DFT results

According to AM05, CsK3SSe [R3m] has a calculated band gap of 2.13 eV.

According to r2SCAN, ScPbO2Cl [I4mm] has a calculated band gap of 3.42 eV.

According to PET-OMat-S (machine-learned potential), AgHg2Cu3 [P-3m1] has a shear modulus (Hill average) of 19.20 GPa, a Young's modulus (Hill average) of 54.06 GPa, an elastic constant C11 of 142.1 GPa, an elastic constant C12 of 83.29 GPa, an elastic constant C13 of 67.68 GPa and an elastic constant C33 of 156.4 GPa.

At the vdW-DF-cx level, double perovskite LiBa2ReO6 shows a calculated band gap of 1.84 eV.